{"compound": "AuIn3Pt", "space_group": "P2/m", "method": "PBEsol", "formation energy [eV per atom]": -0.3}
{"compound": "A15 Cr3Ru", "method": "MACE-MPA-0 (machine-learned potential)", "formation energy [eV per atom]": 0.1}
{"compound": "Fe5Ni6Al", "space_group": "Immm", "method": "MACE-MPA-0 (machine-learned potential)", "formation energy [eV per atom]": -0.1}
{"compound": "Bi3Sb2ScTe9", "space_group": "P3m1", "method": "r²SCAN+D3(BJ)", "formation energy [eV per atom]": -0.4}
{"compound": "Al2Ga3N2P3", "space_group": "Cm", "method": "SevenNet-0 (machine-learned potential)", "formation energy [eV per atom]": -0.4}
{"compound": "HfNi2Si2Ti", "space_group": "R3m", "method": "MACE-MPA-0+D3(BJ) (machine-learned potential)", "formation energy [eV per atom]": -0.8}
{"compound": "MoO5Sr2", "space_group": "C2", "method": "r²SCAN", "formation energy [eV per atom]": -2.8}
{"compound": "Ca2O6PdZr", "space_group": "Fm-3m", "method": "HSE06", "formation energy [eV per atom]": -2.4}
{"compound": "CrNiPt2", "space_group": "I-4m2", "method": "LDA", "remark": "doubtful: it includes the strain energy of another functional's geometry", "formation energy [eV per atom]": -0.1}
{"compound": "Np2S5", "space_group": "P42/nmc", "method": "PET-OMat-S (machine-learned potential)", "formation energy [eV per atom]": -1.1}
{"compound": "RuSiZr", "space_group": "Ima2", "method": "r²SCAN", "formation energy [eV per atom]": -1.0}
{"compound": "C11SiSn2", "space_group": "R3m", "method": "PBEsol", "formation energy [eV per atom]": 0.5}
{"compound": "PbPt2Si2", "space_group": "P6_3/mmc", "method": "LDA", "formation energy [eV per atom]": -0.5}
{"compound": "CInOY", "space_group": "R-3m", "method": "SCAN+rVV10", "formation energy [eV per atom]": -1.4}
{"compound": "WV2CrN4", "space_group": "Cmmm", "method": "PBEsol", "formation energy [eV per atom]": -0.7}
{"compound": "Hg8O2S3SeTe2", "space_group": "Pmm2", "method": "SevenNet-l3i5 (machine-learned potential)", "formation energy [eV per atom]": -0.1}
{"compound": "Ag2CuFeO8Sb2", "space_group": "P-4", "method": "r²SCAN", "formation energy [eV per atom]": -0.9}
{"compound": "AgCo2SbTe4", "space_group": "I-42m", "method": "PBEsol", "remark": "doubtful: two programs disagree under PBEsol", "formation energy [eV per atom]": 0.1}
{"compound": "FTl", "space_group": "Pbcm", "method": "HSE06", "remark": "doubtful: it includes the strain energy of another functional's geometry", "formation energy [eV per atom]": -1.7, "experimental value": "formation enthalpy = -325 kJ/mol (298 K)"}
{"compound": "Au2BaMg2", "space_group": "I4/mmm", "method": "SCAN", "formation energy [eV per atom]": -0.8}
{"compound": "CeAsSb", "space_group": "P4/nmm", "method": "r²SCAN", "formation energy [eV per atom]": -1.1}
{"compound": "AlInP2", "space_group": "P3m1", "method": "PBEsol", "formation energy [eV per atom]": -0.4}
{"compound": "O7Y2Zr2", "space_group": "C2/m", "method": "HSE06", "formation energy [eV per atom]": -3.7, "experimental value": "O7Y2Zr2 (Fm-3m): formation enthalpy = -985.18 kcal/mol (298 K)"}
{"compound": "Re3S4Te2", "space_group": "P3m1", "method": "HSE06+D3(BJ)", "remark": "doubtful: it includes the strain energy of another functional's geometry", "formation energy [eV per atom]": -0.1}
{"compound": "Cu2Ga2O5Se2Sr3", "space_group": "I4/mmm", "method": "PBEsol", "formation energy [eV per atom]": -1.9}
{"compound": "CaCdO2", "space_group": "P4/nmm", "method": "PBEsol", "formation energy [eV per atom]": -2.1}
{"compound": "Au8TaZr3", "space_group": "Immm", "method": "HSE06", "remark": "doubtful: it includes the strain energy of another functional's geometry", "formation energy [eV per atom]": -0.4}
{"compound": "Ga2NZn4", "space_group": "I4_1/amd", "method": "PET-MAD-S 1.6 (machine-learned potential)", "formation energy [eV per atom]": 0.2}
{"compound": "HfN4VZr2", "space_group": "C2", "system": "ferromagnetic", "method": "HSE06", "formation energy [eV per atom]": -1.7}
{"compound": "Ag7Cu", "space_group": "R-3m", "method": "N12", "remark": "doubtful: it includes the strain energy of another functional's geometry", "formation energy [eV per atom]": 0.0}
{"compound": "FeGe2", "space_group": "C2/m", "method": "PBEsol", "formation energy [eV per atom]": -0.2}
{"compound": "Se4SiZr", "space_group": "I4_1/a", "method": "r²SCAN", "formation energy [eV per atom]": -0.8}